First-principles data

When an ordered monolayer of the sulfonic acid C6H6O3S (R-SO3H → RSO3* + ½ H2, R = phenyl) on adsorbate-free Ni(111) surface (3.85 molecules per square nanometre, with 2 in the computational cell) is calculated with rev-vdW-DF2, the mean number of surface anchoring bonds is 2.5 per molecule and the mean molecule–substrate oxygen–nickel bond distance is 2.03 Å. When an ordered monolayer of the carboxylic acid C7H6O2 (R-COOH → RCOO* + H*, R = phenyl, H* on a surface anion) on unpassivated (010) face of β-Ga2O3 (1.46 molecules per square nanometre, with 1 in the computational cell) is calculated with rev-vdW-DF2, the mean number of surface anchoring bonds is 2 per molecule and the mean molecule–substrate oxygen–gallium bond distance is 1.94 Å. We ran rev-vdW-DF2 on an ordered monolayer of the carboxylic acid C3H6O2 (R-COOH → RCOO* + H*, R = ethyl, H* on a surface anion) on uncovered (110) surface of TiO2 with the rutile structure (2.61 molecules per square nanometre, with 1 in the computational cell) (remark: sensitive to the slab's thickness) and found that its mean number of surface anchoring bonds is 2 per molecule and its mean molecule–substrate oxygen–titanium bond distance is 2.08 Å. When an ordered monolayer of the phosphonic acid C7H9O3P (R-PO(OH)2 → RPO3H* + ½ H2, R = benzyl) on bare Rh(111) (4.6 molecules per nm², 2 per cell) is calculated with rev-vdW-DF2, the mean number of surface anchoring bonds is 2.5 per molecule and the mean molecule–substrate oxygen–rhodium bond distance is 2.19 Å. When an ordered monolayer of the aminosilane C10H12F5NSi (O-H* + R-SiMe2(NMe2) → O-SiMe2R* + HNMe2, R = pentafluorophenyl) on hydroxylated α-quartz SiO2(0001) (9.7 geminal silanols/nm²) (2.44 molecules per square nanometre, with 2 in the computational cell) is calculated with rev-vdW-DF2, the mean number of surface anchoring bonds is 1 per molecule and the mean molecule–substrate silicon–oxygen bond distance is 1.69 Å. When an ordered monolayer of the carboxylic acid C7H6O2 (R-COOH → RCOO* + ½ H2, R = phenyl) on bare Ag(111) (4.63 molecules per nm², 2 per cell) is calculated with rev-vdW-DF2, the mean number of surface anchoring bonds is 3 per molecule and the mean molecule–substrate oxygen–silver bond distance is 2.35 Å. We ran rev-vdW-DF2 on an ordered monolayer of the thiol C6HF5S (R-SH → RS* + H*, R = pentafluorophenyl, H* on a surface anion) on bare monoclinic HfO2(001) substrate (2.53 molecules per square nanometre, with 2 in the computational cell) (remark: includes a rearrangement of the surface) and found that its mean number of surface anchoring bonds is 1 per molecule and its mean molecule–substrate sulfur–hafnium bond distance is 2.54 Å. We ran rev-vdW-DF2 on an ordered monolayer of the amine C6H7N (R-NH2 → RNH2*, R = phenyl) on bare Re(0001) (5.08 molecules per nm², 2 per cell) (remark: not every molecule is bonded to the surface) and found that its mean number of surface anchoring bonds is 0.5 per molecule and its adsorbate–surface N–Re bond length is 2.32 Å. When an ordered monolayer of the carboxylic acid C8H8O2 (R-COOH → RCOO* + H*, R = benzyl, H* on a surface anion) on pristine Cu2O(111) (3.23 molecules per square nanometre, with 1 in the computational cell) is calculated with rev-vdW-DF2 (remark: a non-stoichiometric surface may be more stable; protons moved, so the layer isn't quite the equation's product; includes a rearrangement of the surface), the mean number of surface anchoring bonds is 1 per molecule and the adsorbate–surface O–Cu bond length is 1.86 Å. When an ordered monolayer of the carboxylic acid C8H8O2 (R-COOH → RCOO* + ½ H2, R = benzyl) on adsorbate-free W(110) surface (4.04 molecules per square nanometre, with 2 in the computational cell) is calculated with rev-vdW-DF2, the mean number of surface anchoring bonds is 2 per molecule and the mean molecule–substrate oxygen–tungsten bond distance is 2.10 Å. We ran rev-vdW-DF2 on an ordered monolayer of the alkene C9H10 (Si-H* + R-CH=CH2 → Si-CH2CH2R*, R = benzyl) on H-terminated Si(111) (one H per surface Si atom) (3.91 molecules per square nanometre, with 2 in the computational cell) and found that its mean number of surface anchoring bonds is 1 per molecule and its mean molecule–substrate carbon–silicon bond distance is 1.92 Å. When an ordered monolayer of the thiol C2H6S (R-SH → RS* + ½ H2, R = ethyl) on pristine NiAl(110) (4.33 molecules per square nanometre, with 1 in the computational cell) is calculated with rev-vdW-DF2, the mean number of surface anchoring bonds is 2 per molecule, the adsorbate–surface S–Ni bond length is 2.29 Å and the adsorbate–surface S–Al bond length is 2.37 Å.